PET-OMat-S (machine-learned potential) gives Cd3PbSe4 (space group Pm-3m) (remark: doubtful: the cell and its end members may not have kept one structure) an enthalpy of mixing ΔH_mix from the Fm-3m end members PbSe and CdSe of 37.21 meV per atom.